Relaxed structures from a DFT study of these cases:
- an O vacancy with added 2 H near the interface of amorphous Al2O3 on monolayer WSe2
- an O vacancy near the interface of amorphous Al2O3 on monolayer WSe2

They can include metastable forms and reference structures, such as a clean host or a free molecule. Learned potentials proposed many of the starting structures, and made any amorphous part.

A periodic cell (Al64H10O99Se32W16, charge +2), relaxed in HSE06+D3(BJ):
221
Lattice="13.1978 0 0 0 11.4296 0 0 0 19.3007" pbc="T T T"
Se 4.29 7.485 1.545
Se 7.596 7.479 1.546
Se 5.935 10.361 1.539
Se 4.28 1.785 1.574
Se 7.597 1.788 1.574
Se 2.624 4.625 1.578
Se 5.938 4.624 1.568
Se 9.234 4.621 1.61
Se 12.533 4.616 1.61
Se 0.984 7.496 1.581
Se 10.893 7.486 1.562
Se 2.634 10.365 1.565
Se 9.247 10.37 1.573
Se 12.545 10.386 1.584
Se 1.001 1.77 1.658
Se 10.895 1.777 1.666
W 5.94 0.833 3.212
W 4.284 3.688 3.23
W 7.577 3.681 3.244
W 2.655 6.534 3.216
W 5.94 6.537 3.206
W 9.242 6.544 3.224
W 12.527 6.535 3.235
W 0.992 9.415 3.226
W 4.293 9.397 3.195
W 7.572 9.39 3.19
W 10.909 9.387 3.214
W 2.661 0.821 3.252
W 9.221 0.845 3.253
W 12.538 0.82 3.299
W 0.996 3.692 3.273
W 10.882 3.694 3.282
Se 1.002 7.494 4.843
Se 9.229 10.335 4.811
Se 5.933 10.356 4.841
Se 1.014 1.776 4.918
Se 4.308 1.785 4.886
Se 7.561 1.779 4.896
Se 2.655 4.649 4.903
Se 5.925 4.648 4.881
Se 9.212 4.652 4.898
Se 12.543 4.652 4.921
Se 4.302 7.502 4.851
Se 7.582 7.494 4.853
Se 10.884 7.494 4.883
Se 2.664 10.333 4.874
Se 12.537 10.323 4.901
Se 10.852 1.793 4.951
H 9.462 9.739 6.851
H 1.238 7.59 7.068
H 1.442 11.223 7.178
H 6.94 8.129 7.342
O 6.517 8.939 7.67
O 9.208 9.615 7.782
H 9.184 0.641 7.914
O 11.961 0.796 7.946
O 1.182 10.639 7.894
Al 10.47 1.871 8.001
O 1.34 2.183 8.038
H 9.202 6.147 7.969
O 1.185 7.634 8.043
O 4.013 7.118 8.123
O 6.766 2.895 8.162
O 9.346 5.222 8.174
O 6.724 5.564 8.219
O 11.976 6.067 8.216
O 11.906 9.006 8.229
O 6.64 0.118 8.331
O 4.16 1.604 8.397
O 11.609 3.245 8.416
Al 7.642 10.123 8.441
Al 4.948 8.572 8.529
Al 12.967 2.124 8.646
O 4.132 4.421 8.582
O 4.051 10.065 8.558
Al 7.803 1.579 8.74
O 9.125 2.806 8.661
Al 5.148 3.026 8.711
Al 7.849 4.323 8.72
Al 12.699 7.491 8.726
Al 12.686 10.608 8.678
Al 10.976 4.866 8.85
Al 5.217 5.934 8.883
Al 4.934 0.124 8.986
Al 2.526 7.1 9.056
Al 10.405 9.437 9.132
Al 2.536 1.782 9.162
Al 2.207 10.092 9.349
O 5.76 7.714 9.787
O 2.106 5.648 9.89
O 11.286 10.779 9.876
O 9.91 8.028 9.992
O 0.539 9.818 9.989
O 2.595 0.236 10.069
O 8.326 10.078 10.075
O 2.773 8.47 10.185
O 13.065 1.548 10.332
Al 3.398 4.432 10.256
O 7.679 1.302 10.465
O 2.418 2.941 10.526
O 5.293 3.011 10.493
O 13.022 7.201 10.502
O 7.697 4.427 10.584
O 10.576 5.211 10.622
O 4.851 5.554 10.643
O 5.039 0.315 10.715
Al 11.842 0.483 11.242
Al 0.82 5.773 11.164
Al 8.57 8.616 11.197
O 13.183 4.179 11.273
Al 10.79 7.03 11.32
Al 8.515 11.413 11.427
Al 6.146 1.526 11.464
Al 9.167 4.396 11.539
Al 5.68 7.351 11.467
Al 13.068 9.071 11.457
Al 0.873 2.503 11.619
Al 5.988 4.349 11.559
Al 3.449 0.355 11.687
O 10.123 0.714 11.73
O 9.074 7.06 11.955
Al 2.921 8.442 11.991
O 6.89 8.575 12.001
O 11.438 8.593 11.979
O 10.339 3.262 12.213
Al 11.715 4.384 12.248
O 12.62 10.646 12.287
O 3.509 10.113 12.416
O 7.028 0.146 12.511
O 1.899 5.917 12.485
O 6.394 6.037 12.548
O 1.235 8.603 12.541
O 9.023 9.806 12.484
O 1.749 0.819 12.551
O 6.534 2.938 12.626
O 4.308 7.507 12.566
O 12.416 1.609 12.727
O 11.619 6.139 12.688
O 4.192 1.595 12.809
O 4.453 4.469 12.994
O 1.703 3.221 13.136
O 8.635 4.901 13.225
Al 7.986 6.545 13.168
Al 10.707 9.708 13.218
Al 10.489 1.651 13.294
Al 0.228 0.284 13.542
Al 7.225 9.419 13.603
Al 2.534 4.848 13.729
Al 4.927 6.143 13.736
O 8.662 1.955 13.822
Al 2.678 1.714 13.91
Al 5.157 2.918 13.884
O 12.171 4.003 13.897
Al 7.415 0.768 14.101
Al 3.837 10.138 14.147
O 10.715 11.243 14.112
Al 8.055 3.561 14.196
Al 11.697 6.8 14.32
O 7.795 7.814 14.345
Al 1.08 8.713 14.288
Al 0.434 3.302 14.474
O 10.831 8.389 14.48
O 5.485 9.715 14.582
O 0.402 10.289 14.732
O 3.495 5.952 14.766
O 2.784 8.843 14.825
O 7.833 10.636 14.769
O 3.212 0.204 14.875
O 6.045 1.524 14.914
O 0.854 1.603 14.903
O 3.605 2.948 14.947
O 6.475 4.027 14.858
O 0.1 7.394 14.957
O 10.89 2.062 15.052
O 1.359 4.67 15.106
Al 11.15 3.789 15.365
O 5.779 6.658 15.385
O 10.953 5.647 15.472
Al 10.546 0.385 15.797
O 9.192 3.882 15.793
Al 7.452 7.388 16.08
Al 10.466 8.684 16.212
O 12.738 3.365 16.285
Al 4.316 6.183 16.279
O 8.868 0.939 16.45
Al 5.668 9.907 16.374
Al 8.13 10.662 16.529
Al 3.109 0.272 16.647
O 12.159 0.256 16.577
Al 6.495 4.45 16.556
O 9.284 7.458 16.554
Al 2.944 8.708 16.638
O 9.818 10.219 16.578
Al 0.114 10.315 16.561
Al 5.97 1.502 16.681
Al 0.188 1.587 16.702
Al 3.532 3.231 16.704
Al 9.523 5.705 16.663
Al 0.827 4.571 16.776
Al 0.103 7.559 16.789
O 7.065 8.965 16.795
O 7.663 5.716 16.866
O 12.069 8.815 16.938
O 3.976 10.137 16.929
Al 8.819 2.562 17.014
O 4.738 4.561 16.969
O 1.265 8.912 17.002
O 1.414 0.244 17.113
O 6.495 11.327 17.07
O 4.231 1.615 17.151
O 7.025 2.85 17.248
O 3.681 7.353 17.303
O 1.958 3.375 17.39
O 0.265 6.022 17.494
O 10.395 5.268 18.119
H 11.316 5.547 18.125
O 10.094 2.722 18.172
H 11.66 2.179 18.337
O 12.638 1.947 18.414
H 10.272 3.68 18.35
H 13.061 2.621 18.955

A periodic cell (Al64H10O99Se32W16, charge +1, net moment 1 μB), relaxed in HSE06+D3(BJ):
221
Lattice="13.1978 0 0 0 11.4296 0 0 0 19.3007" pbc="T T T"
Se 1.533 1.234 1.526
Se 4.825 1.24 1.518
Se 8.12 1.251 1.532
Se 3.171 4.081 1.534
Se 6.481 4.083 1.55
Se 1.523 6.933 1.53
Se 4.832 6.927 1.517
Se 8.133 6.926 1.53
Se 11.414 6.935 1.541
Se 3.175 9.801 1.504
Se 6.471 9.806 1.504
Se 9.767 9.81 1.527
Se 13.074 9.803 1.498
Se 11.387 1.225 1.582
Se 9.755 4.098 1.603
Se 13.064 4.099 1.577
W 3.181 0.274 3.168
W 6.47 0.284 3.167
W 9.739 0.288 3.2
W 13.087 0.264 3.162
W 1.53 3.129 3.201
W 4.819 3.134 3.191
W 8.114 3.128 3.228
W 11.411 3.143 3.224
W 3.186 5.985 3.182
W 6.476 5.993 3.192
W 9.772 6.004 3.217
W 13.064 6.004 3.201
W 4.823 8.844 3.157
W 8.107 8.84 3.163
W 11.439 8.846 3.166
W 1.527 8.856 3.16
Se 1.534 1.211 4.831
Se 4.822 1.22 4.831
Se 11.402 1.228 4.831
Se 1.535 6.958 4.814
Se 4.827 6.952 4.829
Se 8.109 6.96 4.849
Se 3.18 9.796 4.813
Se 6.462 9.81 4.801
Se 9.773 9.78 4.783
Se 13.077 9.798 4.816
Se 8.1 1.221 4.871
Se 3.175 4.085 4.851
Se 6.453 4.096 4.857
Se 9.766 4.079 4.89
Se 13.085 4.095 4.862
Se 11.429 6.967 4.855
H 9.325 9.925 6.875
H 1.033 7.522 7.02
H 1.353 11.188 7.114
Al 10.67 1.813 7.301
H 9.157 6.176 7.428
O 12.041 0.765 7.806
O 9.092 10.089 7.808
H 6.811 8.003 7.921
O 6.465 8.926 7.884
O 1.106 10.623 7.85
O 1.209 2.335 8.021
O 9.114 5.394 7.977
O 0.91 7.638 7.977
H 9.141 1.372 8.125
O 3.792 7.3 8.121
O 11.389 3.199 8.211
O 6.51 6.059 8.242
O 6.39 0.191 8.308
O 6.858 3.265 8.321
O 11.706 5.99 8.309
O 11.72 9.048 8.254
O 4.08 1.793 8.409
Al 7.46 10.325 8.494
Al 12.828 2.197 8.616
O 4.08 4.539 8.567
Al 4.775 8.734 8.566
O 3.872 10.214 8.583
Al 12.594 10.63 8.634
Al 12.43 7.455 8.694
Al 5.148 3.16 8.76
Al 10.602 4.774 8.868
Al 7.62 4.882 8.854
Al 4.798 0.266 8.992
Al 4.967 6.147 8.962
Al 2.281 7.264 9.025
Al 2.428 1.947 9.126
Al 8.096 2.252 9.106
Al 10.241 9.614 9.143
Al 2.088 10.244 9.356
O 9.124 3.625 9.548
O 1.885 5.772 9.811
O 11.184 10.935 9.825
O 5.401 7.867 9.918
O 2.453 0.409 10.046
O 9.684 8.206 9.975
O 0.414 9.997 10.001
O 8.187 10.289 10.122
Al 3.17 4.58 10.165
O 2.556 8.596 10.183
O 12.895 1.718 10.313
O 2.254 3.092 10.498
O 5.212 3.124 10.532
O 12.882 7.351 10.464
O 7.569 1.52 10.563
O 4.884 0.453 10.734
O 7.345 4.892 10.673
O 10.409 5.429 10.666
O 4.548 5.652 10.675
Al 0.639 5.918 11.138
Al 11.7 0.624 11.2
Al 8.424 8.821 11.226
O 12.994 4.34 11.284
Al 8.994 4.381 11.287
Al 10.583 7.182 11.327
Al 12.908 9.202 11.423
Al 8.373 0.144 11.481
Al 5.965 1.669 11.498
Al 0.675 2.678 11.602
Al 5.728 4.568 11.591
Al 5.52 7.628 11.594
Al 3.294 0.502 11.681
O 10.001 0.843 11.734
O 11.261 8.764 11.916
O 8.919 7.301 12.011
Al 2.732 8.566 11.982
O 6.735 8.824 12.019
O 10.19 3.382 12.183
Al 11.492 4.589 12.235
O 12.452 10.784 12.285
O 1.768 6.079 12.429
O 3.349 10.246 12.399
O 6.87 0.33 12.544
O 1.622 0.945 12.55
O 1.058 8.751 12.544
O 8.879 9.991 12.534
O 6.194 6.264 12.606
O 4.119 7.69 12.648
O 12.313 1.768 12.709
O 6.393 3.131 12.652
O 11.491 6.341 12.695
O 4.066 1.76 12.804
O 4.317 4.625 13.04
O 1.556 3.373 13.108
O 8.482 4.988 13.115
Al 7.86 6.627 13.155
Al 10.604 9.889 13.198
Al 10.367 1.83 13.282
Al 0.088 0.427 13.522
Al 7.127 9.538 13.646
Al 2.37 5.019 13.705
O 8.515 2.096 13.818
Al 4.77 6.317 13.797
Al 2.518 1.859 13.905
Al 4.976 3.066 13.917
Al 7.708 3.643 13.888
O 11.982 4.163 13.876
Al 7.291 0.894 14.145
Al 3.713 10.265 14.127
O 10.607 11.409 14.118
Al 11.582 6.975 14.328
O 7.658 7.913 14.347
Al 0.945 8.882 14.29
Al 0.254 3.455 14.431
O 10.73 8.575 14.47
O 5.362 9.855 14.586
O 0.271 10.455 14.731
O 3.333 6.08 14.809
O 2.647 8.996 14.834
O 7.707 10.766 14.8
O 3.104 0.344 14.855
O 5.918 1.683 14.928
O 0.731 1.764 14.881
O 6.331 4.188 14.856
O 10.757 2.222 15.039
O 3.448 3.076 14.961
O 13.186 7.561 14.965
O 1.177 4.833 15.052
Al 10.992 3.964 15.376
O 5.619 6.825 15.425
O 10.882 5.849 15.507
Al 10.434 0.555 15.796
O 9.194 4.093 15.944
Al 7.338 7.525 16.093
Al 10.347 8.838 16.206
O 12.607 3.515 16.267
Al 4.173 6.317 16.322
O 8.741 1.094 16.431
Al 5.556 10.054 16.372
Al 3.009 0.416 16.625
O 12.049 0.43 16.592
Al 6.405 4.591 16.553
O 9.172 7.605 16.56
Al 2.817 8.857 16.647
O 9.709 10.377 16.593
Al 13.193 10.479 16.562
Al 8.021 10.814 16.555
Al 5.871 1.66 16.702
Al 0.096 1.754 16.676
Al 3.415 3.375 16.714
Al 0.688 4.734 16.734
Al 9.428 5.838 16.696
Al 13.18 7.719 16.791
O 6.951 9.111 16.802
O 7.536 5.877 16.882
O 11.948 8.976 16.94
O 3.864 10.28 16.929
Al 8.756 2.722 17.013
O 4.633 4.691 16.98
O 1.141 9.078 17.015
O 6.379 0.045 17.082
O 1.316 0.4 17.083
O 4.121 1.763 17.157
O 6.939 2.999 17.25
O 3.525 7.493 17.332
O 1.832 3.55 17.36
O 0.175 6.184 17.492
O 10.039 2.77 18.197
O 10.268 5.419 18.181
H 11.172 5.743 18.223
O 12.67 2.118 18.42
H 11.682 2.288 18.378
H 10.219 3.724 18.364
H 13.07 2.856 18.9

A periodic cell (Al64H10O99Se32W16, charge +1, net moment 1 μB), relaxed in HSE06+D3(BJ):
221
Lattice="13.1978 0 0 0 11.4296 0 0 0 19.3007" pbc="T T T"
Se 4.697 1.491 1.539
Se 4.704 7.178 1.532
Se 8.01 7.177 1.54
Se 11.29 7.18 1.544
Se 3.048 10.055 1.525
Se 6.348 10.06 1.518
Se 12.952 10.067 1.525
Se 1.405 1.475 1.571
Se 8.006 1.501 1.559
Se 11.262 1.478 1.614
Se 3.04 4.329 1.554
Se 6.356 4.33 1.563
Se 9.637 4.328 1.621
Se 12.932 4.324 1.592
Se 1.395 7.184 1.552
Se 9.648 10.075 1.551
W 3.06 0.521 3.196
W 6.348 0.539 3.181
W 12.941 0.523 3.203
W 9.629 0.553 3.238
W 1.404 3.379 3.228
W 4.693 3.387 3.208
W 7.986 3.38 3.248
W 3.06 6.234 3.199
W 6.353 6.242 3.201
W 9.649 6.25 3.223
W 12.932 6.244 3.212
W 1.401 9.11 3.182
W 4.699 9.097 3.17
W 7.984 9.092 3.174
W 11.319 9.09 3.178
W 11.286 3.375 3.262
Se 1.403 7.203 4.826
Se 4.707 7.205 4.838
Se 3.058 10.043 4.836
Se 9.656 10.034 4.791
Se 12.946 10.044 4.842
Se 6.342 10.068 4.806
Se 1.407 1.459 4.86
Se 4.702 1.475 4.851
Se 7.974 1.477 4.895
Se 11.261 1.49 4.924
Se 3.052 4.338 4.871
Se 9.638 4.336 4.907
Se 12.958 4.344 4.887
Se 6.327 4.351 4.871
Se 7.988 7.207 4.858
Se 11.3 7.211 4.865
H 9.408 9.595 6.86
H 1.154 7.602 7.08
H 1.304 11.388 7.207
H 6.927 8.262 7.493
Al 10.429 2.137 7.675
O 6.453 9.072 7.725
O 9.08 9.499 7.77
H 9.022 6.126 7.939
O 1.057 10.769 7.899
H 8.631 0.359 8.018
O 11.831 0.92 7.961
O 1.079 7.737 8.044
O 1.182 2.299 8.059
O 3.915 7.21 8.12
O 6.621 2.927 8.164
O 9.23 5.222 8.186
O 6.62 5.587 8.235
O 11.842 6.23 8.208
O 11.776 9.138 8.203
O 6.34 0.171 8.396
O 3.978 1.687 8.42
O 11.521 3.417 8.403
Al 7.612 10.376 8.371
O 9 2.705 8.541
Al 4.877 8.668 8.522
O 4.014 4.5 8.583
O 3.876 10.104 8.586
Al 7.624 1.559 8.711
Al 12.813 2.239 8.684
Al 5.007 3.083 8.714
Al 7.729 4.31 8.704
Al 12.579 7.644 8.732
Al 12.55 10.727 8.667
Al 10.886 5.011 8.86
Al 5.117 6.011 8.883
Al 4.702 0.187 9.042
Al 2.429 7.192 9.054
Al 10.263 9.542 9.133
Al 2.368 1.869 9.178
Al 2.075 10.159 9.342
O 5.65 7.753 9.775
O 1.981 5.742 9.886
O 11.179 10.866 9.892
O 9.866 8.124 10.032
O 0.408 9.866 9.961
O 2.464 0.309 10.078
O 8.29 10.171 10.055
Al 3.271 4.521 10.245
O 2.631 8.532 10.215
O 12.944 1.664 10.363
O 7.541 1.373 10.466
O 2.292 3.034 10.541
O 5.176 3.078 10.496
O 12.86 7.293 10.522
O 7.606 4.461 10.576
O 10.486 5.31 10.637
O 4.731 5.617 10.648
O 4.88 0.395 10.767
Al 11.719 0.58 11.24
Al 0.704 5.883 11.169
Al 8.479 8.698 11.177
O 13.076 4.287 11.294
Al 10.727 7.14 11.338
Al 8.408 0.074 11.403
Al 6.024 1.597 11.46
Al 5.879 4.415 11.547
Al 9.067 4.496 11.54
Al 5.573 7.431 11.461
Al 12.953 9.191 11.472
Al 0.758 2.612 11.636
Al 3.306 0.444 11.715
O 10.009 0.792 11.764
O 8.981 7.142 11.953
Al 2.796 8.509 12.007
O 6.79 8.652 11.977
O 11.344 8.706 12.055
O 10.231 3.359 12.223
Al 11.603 4.484 12.262
O 12.571 10.778 12.253
O 3.368 10.193 12.433
O 6.926 0.207 12.519
O 1.796 6.031 12.484
O 6.288 6.115 12.539
O 8.892 9.873 12.507
O 1.635 0.929 12.568
O 6.413 3.011 12.631
O 4.207 7.594 12.57
O 1.11 8.691 12.557
O 11.516 6.235 12.714
O 4.065 1.691 12.836
O 12.295 1.713 12.758
O 4.338 4.557 13.012
O 1.592 3.329 13.149
O 8.521 4.991 13.228
Al 7.878 6.64 13.157
Al 10.383 1.748 13.304
Al 10.547 9.772 13.274
Al 0.114 0.382 13.543
Al 7.145 9.525 13.568
Al 2.424 4.953 13.729
Al 4.823 6.228 13.734
O 8.553 2.044 13.829
Al 2.563 1.812 13.933
Al 5.04 3.001 13.889
O 12.055 4.099 13.912
Al 7.308 0.853 14.102
O 10.627 11.313 14.141
Al 7.945 3.65 14.198
Al 3.726 10.223 14.154
Al 11.585 6.893 14.345
O 7.689 7.907 14.337
Al 0.962 8.815 14.3
Al 0.323 3.405 14.483
O 10.698 8.465 14.527
O 5.378 9.811 14.575
O 0.287 10.392 14.746
O 3.389 6.049 14.771
O 2.668 8.932 14.837
O 7.733 10.722 14.776
O 3.107 0.291 14.886
O 5.94 1.606 14.923
O 0.764 1.709 14.916
O 6.366 4.109 14.866
O 3.498 3.038 14.967
O 13.182 7.497 14.978
O 10.781 2.149 15.063
O 1.247 4.778 15.109
Al 11.041 3.876 15.384
O 5.673 6.752 15.38
O 10.842 5.737 15.491
Al 10.455 0.48 15.822
O 9.084 3.969 15.801
Al 7.344 7.479 16.071
O 12.634 3.462 16.292
Al 4.215 6.274 16.281
Al 10.357 8.771 16.258
Al 5.572 9.998 16.361
O 8.764 1.025 16.451
Al 8.029 10.752 16.535
O 12.071 0.372 16.612
Al 6.394 4.529 16.563
O 9.17 7.547 16.581
Al 2.841 8.797 16.648
O 9.718 10.313 16.609
Al 0.018 10.42 16.58
Al 3.023 0.357 16.655
Al 5.876 1.589 16.691
Al 0.128 1.693 16.713
Al 3.433 3.319 16.719
Al 9.407 5.792 16.671
Al 0.72 4.671 16.779
Al 0 7.66 16.809
O 6.961 9.053 16.792
O 7.55 5.807 16.858
O 3.883 10.22 16.931
Al 8.733 2.644 17.024
O 4.638 4.651 16.977
O 11.966 8.914 16.966
O 1.164 9.01 17.017
O 1.331 0.33 17.116
O 6.394 11.412 17.076
O 4.136 1.706 17.163
O 6.933 2.934 17.259
O 3.574 7.437 17.308
O 1.849 3.459 17.382
O 0.169 6.121 17.505
O 10.045 2.773 18.145
O 10.267 5.341 18.122
H 11.175 5.656 18.166
H 10.207 3.726 18.345
O 12.676 2.073 18.442
H 11.695 2.26 18.391
H 13.085 2.784 18.952

A periodic cell (Al64H10O99Se32W16), relaxed in HSE06+D3(BJ):
221
Lattice="13.1978 0 0 0 11.4296 0 0 0 19.3007" pbc="T T T"
Se 0.859 1.051 1.631
Se 4.141 1.065 1.583
Se 7.458 1.071 1.588
Se 10.746 1.065 1.63
Se 2.489 3.909 1.595
Se 5.8 3.909 1.592
Se 9.091 3.931 1.628
Se 0.836 6.775 1.607
Se 4.15 6.755 1.561
Se 7.461 6.765 1.579
Se 10.747 6.795 1.628
Se 2.489 9.638 1.571
Se 5.801 9.636 1.559
Se 9.107 9.641 1.592
Se 12.389 9.647 1.6
Se 12.386 3.943 1.653
W 2.513 0.1 3.25
W 5.796 0.112 3.223
W 4.143 2.966 3.247
W 2.511 5.815 3.236
W 5.801 5.823 3.232
W 0.85 8.694 3.241
W 4.148 8.668 3.203
W 7.443 8.677 3.221
W 9.085 0.109 3.259
W 12.401 0.106 3.272
W 0.857 2.969 3.276
W 7.443 2.965 3.259
W 10.735 2.973 3.28
W 9.094 5.833 3.266
W 12.388 5.84 3.283
W 10.748 8.694 3.266
Se 0.865 1.054 4.909
Se 4.16 1.057 4.896
Se 7.426 1.055 4.901
Se 10.734 1.057 4.915
Se 2.509 3.924 4.917
Se 5.789 3.925 4.901
Se 9.078 3.924 4.922
Se 12.397 3.924 4.931
Se 0.871 6.784 4.881
Se 4.157 6.777 4.873
Se 7.432 6.79 4.894
Se 10.736 6.797 4.929
Se 2.525 9.612 4.878
Se 5.78 9.629 4.854
Se 9.071 9.624 4.894
Se 12.406 9.636 4.914
H 1.252 7.446 7.051
H 1.596 11.2 7.137
H 9.082 1.872 7.384
H 9.486 6.183 7.395
O 12.208 0.586 7.802
O 1.394 10.574 7.837
O 9.388 5.391 7.919
H 7.274 8.275 7.865
O 6.878 9.166 7.85
O 9.59 10.725 7.92
Al 10.476 1.097 7.986
O 1.359 2.238 7.967
O 1.185 7.582 8.01
O 4.119 7.423 8.107
O 6.796 6.077 8.179
O 6.744 0.433 8.315
O 11.444 2.989 8.271
O 7.054 3.314 8.331
O 11.998 5.866 8.325
O 11.999 8.969 8.278
O 4.296 1.878 8.393
Al 12.939 2.104 8.511
O 4.331 4.66 8.547
Al 5.169 8.842 8.526
Al 7.888 10.595 8.454
O 4.226 10.304 8.57
Al 5.362 3.256 8.735
Al 12.689 7.359 8.711
Al 12.902 10.539 8.65
Al 10.823 4.646 8.814
Al 7.883 4.894 8.825
Al 5.278 6.237 8.917
Al 5.114 0.385 8.96
Al 8.327 2.226 9.033
Al 2.611 7.295 9.026
Al 2.609 1.979 9.084
Al 10.522 9.669 9.06
Al 2.394 10.269 9.349
H 9.744 1.256 9.443
O 9.274 3.692 9.523
O 5.803 7.945 9.848
O 2.211 5.82 9.856
O 9.819 8.327 9.902
O 11.52 10.866 9.889
O 2.674 0.449 10.022
O 0.729 9.967 10.01
Al 3.508 4.594 10.195
O 2.881 8.644 10.169
O 8.255 10.394 10.175
O 13.101 1.728 10.273
O 2.447 3.147 10.438
O 5.285 3.292 10.536
O 13.112 7.342 10.474
O 7.719 1.684 10.592
O 5.096 0.564 10.702
O 7.549 4.967 10.665
O 10.61 5.458 10.65
O 4.84 5.821 10.659
Al 0.899 5.931 11.121
Al 11.93 0.643 11.203
Al 9.19 4.406 11.246
Al 8.552 8.9 11.169
O 0 4.384 11.271
Al 10.741 7.224 11.295
Al 8.532 0.257 11.447
Al 13.115 9.23 11.407
Al 6.14 1.768 11.509
Al 0.871 2.737 11.527
Al 5.713 7.607 11.527
Al 5.97 4.673 11.585
Al 3.507 0.559 11.652
O 10.212 0.833 11.751
O 9.075 7.361 11.932
O 11.453 8.794 11.887
Al 2.963 8.638 11.967
O 6.893 8.831 12.037
O 10.384 3.407 12.156
Al 11.672 4.644 12.195
O 12.689 10.806 12.285
O 3.583 10.308 12.384
O 7.047 0.407 12.536
O 1.851 0.964 12.541
O 1.952 6.112 12.462
O 1.285 8.788 12.523
O 9.032 10.009 12.543
O 6.578 3.22 12.636
O 6.397 6.292 12.628
O 4.326 7.73 12.62
O 12.522 1.795 12.693
O 11.624 6.383 12.691
O 4.282 1.823 12.785
O 4.487 4.694 13.018
O 1.757 3.395 13.069
O 8.698 5.045 13.112
Al 8.069 6.685 13.124
Al 10.764 9.914 13.168
Al 10.566 1.862 13.257
Al 0.314 0.458 13.502
Al 7.367 9.572 13.614
Al 2.582 5.046 13.7
O 8.703 2.148 13.809
O 12.17 4.204 13.848
Al 4.957 6.389 13.788
Al 2.722 1.904 13.879
Al 5.171 3.139 13.9
Al 7.908 3.702 13.868
Al 7.479 0.942 14.133
Al 3.923 10.321 14.117
O 10.797 11.424 14.108
Al 11.765 7.011 14.312
O 7.886 7.948 14.345
Al 1.153 8.914 14.264
Al 0.445 3.478 14.376
O 10.911 8.607 14.455
O 5.554 9.899 14.595
O 0.49 10.489 14.721
O 3.308 0.399 14.848
O 6.525 4.237 14.844
O 3.527 6.127 14.813
O 2.853 9.046 14.82
O 7.894 10.815 14.791
O 6.109 1.74 14.916
O 0.925 1.801 14.866
O 3.642 3.135 14.938
O 0.18 7.6 14.937
O 10.954 2.252 15.018
O 1.372 4.841 15.029
Al 11.189 3.999 15.35
O 5.816 6.881 15.421
O 11.086 5.884 15.511
Al 10.623 0.581 15.771
O 9.399 4.125 15.943
Al 7.541 7.567 16.081
Al 10.539 8.874 16.189
O 12.79 3.545 16.257
Al 4.375 6.37 16.317
O 8.941 1.133 16.429
Al 5.747 10.095 16.368
Al 6.599 4.635 16.54
Al 0.191 10.512 16.537
Al 8.211 10.853 16.542
Al 3.196 0.467 16.616
O 12.236 0.453 16.564
O 9.375 7.639 16.571
Al 3.015 8.907 16.632
O 9.896 10.409 16.585
Al 6.061 1.705 16.685
Al 0.261 1.79 16.663
Al 3.605 3.426 16.693
Al 0.876 4.759 16.706
Al 9.628 5.869 16.693
Al 0.178 7.752 16.76
O 7.149 9.154 16.798
O 7.734 5.915 16.87
O 12.144 9.009 16.918
O 4.052 10.333 16.932
Al 8.946 2.76 17.009
O 4.827 4.738 16.971
O 1.336 9.112 17
O 6.569 0.091 17.074
O 1.5 0.45 17.078
O 4.312 1.816 17.142
O 7.13 3.043 17.241
O 2.026 3.592 17.349
O 3.733 7.552 17.326
O 0.378 6.217 17.459
O 10.196 2.808 18.229
O 10.439 5.427 18.193
H 11.344 5.745 18.247
O 12.757 2.121 18.408
H 11.764 2.307 18.352
H 10.374 3.764 18.399
H 13.138 2.844 18.92
